Computed values

Calculations on orthorhombic Ta3O7F (space group #35) (gap: HSE06, wavelength: 450, thickness: 500) with r2SCAN with independent particles and HSE06's gap, at 450 nm yield a refractive index at 450 nm, if that lies below the direct gap of 2.243 and a birefringence at 450 nm, if that lies below the direct gap of 0.405.